Simulation summary

compound	space group	case	theory	surface energy per unit area [J/m^2]
tetragonal Sc2In3	P4/m, No. 83	(210) face	r2SCAN	1.01